DFT results

monoclinic CaCr2O6 [C2/m, #12]
functional: r²SCAN
maximum atom-resolved spin moment: 1.081 Bohr magnetons

rhombohedral V2GaC(11-20) slab [R3m, #160], 8.7 Å film
functional: GGA-PBEsol
surface energy σ: 2.97 J m⁻²

rhombohedral Sc4C2Bi [R-3m, #166], Cd replacing Bi (Cd_Bi), 1 in 4
functional: GGA-PBEsol
ΔE_sub: 0.78 eV

Sr2PtI [P21/m], neutral I vacancy, 32-atom cell
functional: r2SCAN+D3(BJ)
near-Fermi-level density of states (DOS, window half-width ≈ 0.4 eV): 0.428 states/eV per atom

trigonal HgZn2Se2Te(11-20) slab [P3m1, #156], 4.2 Å film
functional: HSE
surface energy σ: 0.16 J m⁻²

orthorhombic Nb2Sn3(010) slab [Cmce, #64], 10.1 Å film
functional: HSE03
remark: doubtful: it includes the strain energy of another functional's geometry
surface energy σ: 1.11 J m⁻²

tetragonal La6Sn3O2(101) slab [I4/mmm, #139], 14.3 Å film
functional: HSE
near-Fermi-level density of states (DOS, window half-width ≈ 0.2 eV): 0.523 states/eV per atom

tetragonal Ti4Pd4Zn(001) slab [I4/mmm, #139], 3.8 Å film
functional: HSE
E_vac − E_F: 3.90 eV

monoclinic InGa2P3(100) slab [C2, #5], 5.9 Å film
functional: HISS+SOC
remark: doubtful: it includes the strain energy of another functional's geometry
surface energy σ: 0.93 J m⁻²

rhombohedral silver nitrate [R-3c, #167], Hg replacing Ag (Hg_Ag), 1 in 6
functional: r2SCAN+D4
remark: doubtful: it includes the strain energy of another functional's geometry
ΔE_sub: 0.99 eV

PdS [P42/mmc], (101) surface, 12.1 Å film
functional: r2SCAN+rVV10
surface energy σ: 0.91 J m⁻²

tetragonal Y2AgGa9 [P4/mmm, #123], neutral Ga vacancy defect (Vac_Ga) (site 3 of 4), 24-atom cell, from the pure elements
functional: r2SCAN+rVV10+SOC
remark: doubtful: it includes the strain energy of another functional's geometry
formation enthalpy: 0.70 eV